Simulation summary

In experiments on BiOBr (P4/nmm), the smallest direct gap is 3.0 eV (293 K, optical absorption) and the density is 8.11 g/cm³ (tetragonal). At the HSE06+D3 level, tetragonal bismuth oxybromide (#129) shows a calculated minimum vertical gap between the valence and conduction bands of 3.30 eV, a theoretical density of 8.45 g/cm3 and an E_compound − E_competing phases of -94 meV per atom. At the DFT (r2SCAN) level, the (121) surface of Dy2NiSi2 (Immm) shows a work function φ of 3.40 eV. According to DFT (r2SCAN), HfTi2 (#191) has a theoretical density of 7.93 g/cm3, an E_compound − E_competing phases of -17 meV per atom, a cohesive energy per atom of 5.26 eV per atom and a total DOS at the Fermi energy of 0.57 per eV per atom. At the DFT (r2SCAN) level, the (0001) facet of CsPd3Hg5 (#191) shows a work function φ of 2.40 eV.